DFT results

| Crystal | Case | Method | Remark | Result |
|---|---|---|---|---|
| c-[CCHCHCHCHCH]* → CHCHCHCHCCH* on Mo(111) | - | rev-vdW-DF2 | this method missed its lab check | forward barrier Ea,fwd, referenced to the adsorbed reactant 0.55 eV |
| reaction Ru(dmbd)(CO)3* → Ru(CH3C(CH)C(CH2)CH3)(CO)3* + H* on Ru(10-15) | dmbd: 2,3-dimethylbutadiene | r2SCAN+rVV10//rev-vdW-DF2 | the same calculation in rev-vdW-DF2 missed its lab check; it probably has a faster way to split | forward barrier Ea,fwd, referenced to the adsorbed reactant 1.30 eV; apparent activation energy relative to the gas-phase reactant -3.46 eV |